DFT results

Task: estimate the PBE+D3(BJ) result for As substituting for Te in Hf2SSe2Te in P3m1 (1 in 4).
Answer: density of states within about 0.4 eV of the Fermi level 0.535 states/eV per atom

Task: estimate the r²SCAN result for the neutral N interstitial (N_i) in intermetallic Ru2CoCuAl8 in P4/mmm, no. 123 (supercell size: 24 atoms).
Answer: density of states within about 0.4 eV of the Fermi level 0.292 states/eV per atom

Q: What does DFT-LDA give for tantalum molybdenum selenide (TaMoSe4) in P-6m2, no. 187?
A: The density of states within about 0.4 eV of the Fermi level is 0.371 states/eV per atom.

Q: What does GGA-PBE give for a sheet of ZrSnS2Se2?
A: The density of states within about 0.4 eV of the Fermi level is 0.172 states/eV per atom.

Task: estimate the PBE+D3(BJ) result for NbSeTe in P-6m2, no. 187 (remark: doubtful).
Answer: density of states within about 0.4 eV of the Fermi level 0.809 states/eV per atom

Q: What does GFN1-xTB (tight binding) give for Si7C in P-43m, no. 215?
A: The density of states within about 0.4 eV of the Fermi level is 0.213 states/eV per atom.

Q: What does GGA-PBEsol give for Pb substituting for Al (PbAl) in Zr2AlAsTe2 in P-4m2, no. 115 (1 out of 4)?
A: The density of states within about 0.4 eV of the Fermi level is 0.299 states/eV per atom.

Q: What does GGA-PBE give for a neutral missing K atom (VK) in potassium ruthenium molybdenum oxide (K2RuMoO6) in P4/mmm, no. 123 (supercell size: 30 atoms)?
A: The density of states within about 0.4 eV of the Fermi level is 0.342 states/eV per atom.

Q: What does PBE+D3(BJ) give for In substituting for Sn (InSn) (site 1 of 2) in intermetallic Ag3Cu3Sn2 in Pmm2, no. 25 (doped with 12.5% indium)?
A: The density of states within about 0.4 eV of the Fermi level is 0.264 states/eV per atom.

Q: What does GGA-PBE give for Hf in Cmcm, no. 63?
A: The density of states within about 0.4 eV of the Fermi level is 0.864 states/eV per atom.

Q: What does r²SCAN give for tungsten manganese cobalt phosphide (WMnCo2P2) in Pmn2_1, no. 31?
A: The density of states within about 0.4 eV of the Fermi level is 0.459 states/eV per atom, the spin polarisation near the Fermi level is -3.83 % and the largest spin moment on one atom is 3.232 μB.

Q: What does rev-vdW-DF2 give for the neutral H interstitial (H_i) in 1T-TiTe2 in P-3m1, no. 164 (supercell size: 27 atoms)?
A: The density of states within about 0.4 eV of the Fermi level is 0.517 states/eV per atom.

Q: What does GGA-PBE give for Pd7PtGe4Si4 in Pm?
A: The density of states within about 0.4 eV of the Fermi level is 0.272 states/eV per atom.

Task: estimate the rev-vdW-DF2 result for Fe substituting for Pt in Pt3TeSe5 in P31m (1 in 9).
Answer: density of states within about 0.4 eV of the Fermi level 0.386 states/eV per atom

Task: estimate the GGA-PBE result for Cr substituting for Ta (CrTa) in zirconium tantalum telluride (ZrTaTe4) in P-3m1, no. 164 (1 out of 4).
Answer: density of states within about 0.4 eV of the Fermi level 0.438 states/eV per atom, spin polarisation near the Fermi level 1.47 %, net spin moment of the cell 2.798 μB and largest spin moment on one atom 3.310 μB

Q: What does r²SCAN give for Sn substituting for Ni (SnNi) (site 2 of 2) in magnesium nickel sulfide (MgNi4S8) in R-3m, no. 166 (1 out of 8) (remark: doubtful)?
A: The density of states within about 0.4 eV of the Fermi level is 0.324 states/eV per atom and the spin polarisation near the Fermi level is 62.23 %.

Task: estimate the BLYP result for TiMoAl10 in R-3.
Answer: density of states within about 0.4 eV of the Fermi level 0.397 states/eV per atom

Q: What does LAK give for cobalt nickel silicide (CoNi3Si8) in Pmmm, no. 47?
A: The density of states within about 0.4 eV of the Fermi level is 0.142 states/eV per atom.

Q: What does vdW-DF-C09 give for O substituting for N (ON) (site 4 of 4) in ordered W0.5Mo0.5N in P3m1, no. 156 (1 out of 16)?
A: The density of states within about 0.4 eV of the Fermi level is 0.406 states/eV per atom.

Q: What does WC give for Pt2Mo-type VNi2 in Immm, no. 71 ((100) biaxial strain, ε∥ = -0.5%)?
A: The density of states within about 0.4 eV of the Fermi level is 0.857 states/eV per atom.

Task: estimate the r²SCAN+D3(BJ) result for a neutral missing Ge atom (VGe) in Si4GeC3 in P-43m, no. 215 (supercell size: 64 atoms) (remark: doubtful: the average over energy may be far from the value at the Fermi level itself, and can even change the other way).
Answer: density of states within about 0.4 eV of the Fermi level 0.043 states/eV per atom

Q: What does GGA-PBEsol give for nickel thallium sulfide (Ni2TlS2) in I4/mmm, no. 139?
A: The density of states within about 0.4 eV of the Fermi level is 0.918 states/eV per atom.

Q: What does r²SCAN give for a neutral missing Al atom (VAl) in B2 RuAl in Pm-3m, no. 221 (supercell size: 32 atoms)?
A: The density of states within about 0.4 eV of the Fermi level is 0.807 states/eV per atom.

Task: estimate the r²SCAN+D3(BJ)-ATM result for Cl substituting for Te (ClTe) in PtSTe in P-3m1, no. 164 (1 out of 8).
Answer: density of states within about 0.4 eV of the Fermi level 0.291 states/eV per atom

Task: estimate the GGA-PBEsol result for a neutral missing Cs atom (VCs) in cesium osmium oxide (CsOs2O6) in I4_1/amd, no. 141 (supercell size: 36 atoms).
Answer: density of states within about 0.4 eV of the Fermi level 0.606 states/eV per atom

Task: estimate the GGA-PBEsol result for intermetallic Pt5Cu3Al2 in C2/m, no. 12.
Answer: density of states within about 0.4 eV of the Fermi level 0.495 states/eV per atom

Task: estimate the r²SCAN result for B substituting for C (site 2 of 2) in Zr5Al2C3 in C2/m (1 in 9).
Answer: density of states within about 0.4 eV of the Fermi level 0.333 states/eV per atom

Q: What does optB88-vdW give for a neutral missing Ge atom (VGe) (site 2 of 2) in Ge2InSbTe5 in P3m1, no. 156 (supercell size: 36 atoms) (remark: doubtful: the average over energy may be far from the value at the Fermi level itself, and can even change the other way)?
A: The density of states within about 0.4 eV of the Fermi level is 0.345 states/eV per atom.

Q: What does GGA-PBE give for B2 CoFe in Pm-3m (remark: doubtful)?
A: The density of states within about 0.4 eV of the Fermi level is 0.694 states/eV per atom and the spin polarisation near the Fermi level is -54.82 %.

Q: What does r²SCAN give for Ge substituting for Si (Ge_Si) in A15 V3Si (1 out of 8)?
A: The density of states within about 0.4 eV of the Fermi level is 1.181 states/eV per atom.

Task: estimate the DFT-LDA result for Sb substituting for Te in Sn2S2SeTe in P3m1 (under -2% of biaxial strain in the (0001) plane (on the ordered crystal's own axes), 1 in 4).
Answer: density of states within about 0.4 eV of the Fermi level 0.284 states/eV per atom

Q: What does WC give for Heusler VCo2Sn?
A: The density of states within about 0.4 eV of the Fermi level is 1.053 states/eV per atom, the spin polarisation near the Fermi level is 29.24 % and the largest spin moment on one atom is 1.000 μB.